Compound & Space group & Theory & Energy of formation [eV/atom] \\
\hline
Nb$_{2}$ZrCN$_{2}$ & #164 & DFT-PBEsol & -1.26 \\